Calculated properties

AgNa2Sb [Cmcm] was studied in r²SCAN+rVV10, where its formation energy equals -0.4 eV/atom.
BiCuCa [P6_3mc] was studied in GGA-PBE, where its formation energy equals -0.5 eV/atom.
Within r²SCAN+D4, CuGe2ICl2 [P-3m1] is found to have a formation energy of -0.5 eV/atom.
Within GGA-PBE, La2GeI2 [P-3m1] is found to have a formation energy of -1.3 eV/atom.
SnMgSb2Br4 [P3m1] was studied in HSE06+D3, where its formation energy equals -0.8 eV/atom.
InScK2Te4 [P2/m] was studied in r²SCAN, where its formation energy equals -1.1 eV/atom.
HgZr2N [P6_3/mmc] was studied in r²SCAN, where its formation energy equals -1.1 eV/atom.
Within HSE06, BeCO3 [R-3c] is found to have a formation energy of -1.7 eV/atom. When BeCO3 (phase not stated) is measured, the formation enthalpy is -1024 kJ/mol, or -2.123 eV/atom.
GaAsH2Br2 [C222_1] was studied in r²SCAN, where its formation energy equals -0.5 eV/atom.
ZrBe2N2 [P6_3/mmc] was studied in r²SCAN+rVV10, where its formation energy equals -1.3 eV/atom.
Rh2Os2Lu5La [P4/mmm] was studied in r²SCAN, where its formation energy equals -0.6 eV/atom.
Within r²SCAN, Na2RbB3O6 [Cc] is found to have a formation energy of -2.4 eV/atom.
La2O2Te [P-3m1] was studied in r²SCAN, where its formation energy equals -3.2 eV/atom.
CdHg6Sb [I4/mmm] was studied in r²SCAN, where its formation energy equals 0.0 eV/atom.
Within r²SCAN+rVV10, AgKF4 [I4/mcm] is found to have a formation energy of -1.9 eV/atom.
Within r²SCAN, Sr2GeSiC6 [P-6m2] is found to have a formation energy of -0.2 eV/atom.
Within r²SCAN, In2Sr [P6_3/mmc] is found to have a formation energy of -0.6 eV/atom.
Within r²SCAN, Be3Pt2Ir3 [P4/mmm] is found to have a formation energy of -0.5 eV/atom.
CoLiO2 [R-3m] was studied in r²SCAN+U, where its formation energy equals -1.4 eV/atom.
Sr3KH3I4 [Pmm2] was studied in r²SCAN+rVV10, where its formation energy equals -1.4 eV/atom.
Within r²SCAN, MnB [Cmcm] is found to have a formation energy of -0.5 eV/atom. In the lab, MnB (Pnma) shows a formation enthalpy of -75.31 kJ/mol (298 K).
Within r²SCAN+rVV10, Ca2AsCl [R-3m] is found to have a formation energy of -1.9 eV/atom.
Within r²SCAN+rVV10, AuCsSe [Cmcm] is found to have a formation energy of -0.9 eV/atom.
Within r²SCAN, NaPF6 [P312] is found to have a formation energy of -3.0 eV/atom.